{"formula": "ordered GaP0.8Sb0.2", "sg": "No. 44", "xc": "LDA", "lowest q = 0 optical phonon frequency ν_opt (minus sign if imaginary) [cm^-1]": 55.26}
{"formula": "ordered In0.125Ga0.875Se0.75S0.25", "sg": "No. 156", "case": "at p = 1.5 GPa", "xc": "r2SCAN+D3(BJ)", "lowest q = 0 optical phonon frequency ν_opt (minus sign if imaginary) [cm^-1]": 16.43}
{"formula": "ZnAlSiN3", "sg": "No. 4", "xc": "PBEsol", "lowest q = 0 optical phonon frequency ν_opt (minus sign if imaginary) [cm^-1]": 151.6, "orientationally averaged electronic relative permittivity εr,∞": 5.004, "direction-averaged n(0)": 2.237}
{"formula": "NaIrTe2", "sg": "P-3m1", "xc": "HSE06", "lowest q = 0 optical phonon frequency ν_opt (minus sign if imaginary) [cm^-1]": 108.2}